crystal & space group & theory & magnetic moment [μB per atom] \\
\hline
Sc3AlN2 & P63/mmc & DFT-r2SCAN & 0.0 \\